formula  symmetry  case  method  remark  result  observed
IN2ScV2  #187  -  DFT (LDA)  doubtful: it includes the strain energy of another functional's geometry  formation energy -1.1 eV per atom  -
Hf2TiC3  P-3m1  -1.5% biaxial strain in the (0001) plane  DFT-PBE  -  lattice constant a 3.177 Å; lattice constant c 7.928 Å; density 10.56 g/cm³; mean distance to the nearest neighbour 2.248 Å; shortest distance from Ti to its first shell of neighbours 2.210 Å; longest distance from Ti to its first shell of neighbours 2.210 Å  -
hexagonal Cl3La  -  biaxial ε∥ = -1.6%, (0001) plane  DFT-PBE  -  lowest optical phonon at the zone centre (negative if imaginary) 75.94 cm⁻¹; mean electronic relative permittivity 3.793; long-wavelength refractive index (mean over directions) 1.948; birefringence (extraordinary less ordinary index) 0.086  unstrained Cl3La (P63/m): refractive index 1.9 (at 335 nm, at emission peak wavelength); unstrained Cl3La (hexagonal, P63/m): electronic permittivity 3.71 (single crystal, in the basal plane, IR reststrahlen reflection fit)
CaO2Sr  #166  under uniaxial strain of -1.2% in the [0001] direction  DFT-PBEsol  -  calculated band gap 3.3 eV  -
HfO2  #29  -  DFT-r2SCAN  doubtful: it includes the strain energy of another functional's geometry  formation energy -3.9 eV per atom  HfO2 (phase not stated): formation enthalpy -271 kcal/mol (298 K)
GaIn3Te4  #156  -3% biaxial strain parallel to (0001), zero out-of-plane strain  HSE06@PBE  -  calculated band gap 1.1 eV  -
I3P  #148  under uniaxial strain of -0.5% in the [1-100] direction  rev-vdW-DF2  -  calculated smallest direct gap 1.986 eV  -
Ga9Lu2Sc  #164  -  DFT-PBE  -  volume 18 Å³ per atom  -
Sr2RuNbO6  P4/mmm  -  PW91  doubtful: it includes the strain energy of another functional's geometry  formation energy -2.5 eV per atom  -
Ge2O6Sn  #21  -  mBJ  doubtful  hole mass (harmonic mean over directions) 5.491 m_e  -
spinel Co2NiS4  -  -  DFT-PBEsol  -  lattice constant a 9.196 Å; density 5.207 g/cm³; mean distance to the nearest neighbour 2.159 Å; shortest distance from S to its first shell of neighbours 2.136 Å; longest distance from S to its first shell of neighbours 2.219 Å  a = 9.392 Å (spinel)
IrPtW2  #25  -  SevenNet-l3i5 (machine-learned potential)  -  volume 15 Å³ per atom  -